First-principles data

r2SCAN+rVV10 predicts that CaMgInZn2 [F222] (remark: doubtful: it includes the strain energy of another functional's geometry) has a ΔH_mix relative to CaMg2Zn2 (I4/mmm) and CaIn2Zn2 (I4/mmm) of -37.06 meV per atom.
DFT (LDA) predicts that Ca2MgIn3Zn4 [C222] (remark: doubtful) has a ΔH_mix relative to CaMg2Zn2 (I4/mmm) and CaIn2Zn2 (I4/mmm) of -22.52 meV per atom.